Compound & System & Functional & Remark & Result \\
\hline
dried amorphous SiO2, with strained, exposed Si and 1.4 free OH per nm² & reaction SiH3Cl → SiH3* + Cl*, 1.45 nm² cell, gas at 10 Pa & transition-state theory on HSE06-D3(BJ)//r2SCAN+rVV10 & r2SCAN+rVV10 missed its lab check on sticking probabilities; one patch of a glass that a learned potential made; the slab has a lower form & Arrhenius E_a of the reaction from the adsorbed state at 250 °C 0.60 eV; log10[k(250 °C)/s⁻¹] for the adsorbed precursor state reacting 6.1; log10 of the reverse rate constant in s⁻¹ at 250 °C -18.2; log10 of the reactive uptake coefficient at 250 °C -5.4 \\
clean Ru(0001) & reaction [C5H6O2]H* + Hf(NEtMe)4 → [C5H6O2]Hf(NEtMe)3* + HNEtMe (Hf(NEtMe)4 = tetrakis(ethylmethylamido)hafnium) at a full inhibitor layer of acetylacetone (enol) (bound by Hacac → C5H7O2* + ½ H2; 2.5 per nm²), less one molecule per cell,, surface cell area 1.57 nm², p = 10 Pa & transition-state theory on r2SCAN+rVV10 & not checked against measurements; with estimated vibrations & Arrhenius E_a of the reaction from the adsorbed state at 250 °C 0.16 eV; log10 of the pre-exponential factor for the reaction from the adsorbed state in s⁻¹ at 250 °C 9.7; log10[k(250 °C)/s⁻¹] for the adsorbed precursor state reacting 8.2; log10 of the reverse rate constant in s⁻¹ at 250 °C 4.6; log10 of the reactive uptake coefficient at 250 °C -0.3 \\
OH-terminated amorphous Al2O3 (7.2 OH nm⁻²) & reaction [C5H7O2]* + Ru(tmm)(CO)3 → [C5H7O2]Ru(tmm)(CO)2* + CO (Ru(tmm)(CO)3 = tricarbonyl(trimethylenemethane)ruthenium) at a full inhibitor layer of acetylacetone (enol) (bound by Hacac + OH* → C5H7O2* + H2O; 3.6 per nm²), surface cell area 1.11 nm², p = 10 Pa & transition-state theory on optB88-vdW//r2SCAN+rVV10 & not checked against measurements; an unconfirmed saddle; one patch of a glass that a learned potential made; the slab has a lower form; with estimated vibrations & Arrhenius E_a of the reaction from the adsorbed state at 250 °C 1.60 eV; log10[k(250 °C)/s⁻¹] for the adsorbed precursor state reacting -3.4; log10 of the reverse rate constant in s⁻¹ at 250 °C 10.1; log10 of the reactive uptake coefficient at 250 °C -15.1 \\
β-Si3N4(0001) with 6.0 OH/nm² and 6.0 NH/nm² & reaction [C4H12NSi]* + Ru(tmm)(CO)3 → [C4H12NSi]Ru(tmm)(CO)2* + CO (Ru(tmm)(CO)3 = tricarbonyl(trimethylenemethane)ruthenium) at a full inhibitor layer of bis(dimethylamino)dimethylsilane (bound by SiMe2(NMe2)2 + H* → SiC4H12N* + C2H7N; 2.0 per nm²), surface cell area 1.50 nm², p = 10 Pa & transition-state theory on rev-vdW-DF2//r2SCAN+rVV10 & not checked against measurements; an unconfirmed saddle; the slab has a lower form; with estimated vibrations & Arrhenius E_a of the reaction from the adsorbed state at 250 °C 1.81 eV; log10[k(250 °C)/s⁻¹] for the adsorbed precursor state reacting -4.6; log10 of the reverse rate constant in s⁻¹ at 250 °C 6.2; log10 of the reactive uptake coefficient at 250 °C -19.8 \\
clean TiN(100) & reaction PhNMe2 → C8H10N* + H* (by C-H scission, on the surface's metal atoms; PhNMe2 = N,N-dimethylaniline), surface cell area 1.16 nm², p = 10 Pa & transition-state theory on optB88-vdW//r2SCAN+rVV10 & r2SCAN+rVV10 missed its lab check on sticking probabilities & Arrhenius E_a of the reaction from the adsorbed state at 250 °C 1.52 eV; log10[k(250 °C)/s⁻¹] for the adsorbed precursor state reacting -2.1; log10 of the reverse rate constant in s⁻¹ at 250 °C 6.6; log10 of the reactive uptake coefficient at 250 °C -8.0 \\
clean W(110) & reaction HfCp(NMe2)3 → C11H22HfN3* + H* (by C-H scission; HfCp(NMe2)3 = (cyclopentadienyl)tris(dimethylamido)hafnium) at a full inhibitor layer of C6H6 (bound by C6H6 → C6H5* + ½ H2; 2.7 per nm²), less one molecule per cell,, surface cell area 1.48 nm², p = 10 Pa & transition-state theory on optB88-vdW//r2SCAN+rVV10 & not checked against measurements; with estimated vibrations & Arrhenius E_a of the reaction from the adsorbed state at 250 °C 1.08 eV; log10[k(250 °C)/s⁻¹] for the adsorbed precursor state reacting 2.7; log10 of the reverse rate constant in s⁻¹ at 250 °C 2.4; log10 of the reactive uptake coefficient at 250 °C -4.1 \\
clean Cu(111) & reaction H2 → H* + H*, surface cell area 0.88 nm², p = 10 Pa & transition-state theory on optB88-vdW//r2SCAN+rVV10 & r2SCAN+rVV10 missed its lab check on barriers & Arrhenius E_a of the reaction from the adsorbed state at 250 °C 0.58 eV; log10[k(250 °C)/s⁻¹] for the adsorbed precursor state reacting 4.0; log10 of the reverse rate constant in s⁻¹ at 250 °C 5.5; log10 of the reactive uptake coefficient at 250 °C -7.7 \\
OH-terminated amorphous HfO2 (6.7 OH nm⁻²) & reaction Hf(NMe2)4 → HfC8H24N4(H)* (in which the surface's O-H bond parts, with what it took from the surface in brackets; Hf(NMe2)4 = tetrakis(dimethylamido)hafnium) at a full inhibitor layer of trimethoxy(phenyl)silane (bound by SiPh(OMe)3 + H* → SiC8H11O2* + CH4O; 2.5 per nm²), surface cell area 1.19 nm², p = 10 Pa & transition-state theory on ωB97M-V//r2SCAN+rVV10 & not checked against measurements; a surface atom is drawn up, over an unknown barrier; an unconfirmed saddle; one patch of a glass that a learned potential made; with estimated vibrations & Arrhenius E_a of the reaction from the adsorbed state at 250 °C 1.74 eV; log10[k(250 °C)/s⁻¹] for the adsorbed precursor state reacting -6.9; log10 of the site-normalised forward rate (s⁻¹) at 250 °C, reverse step neglected -15.1 \\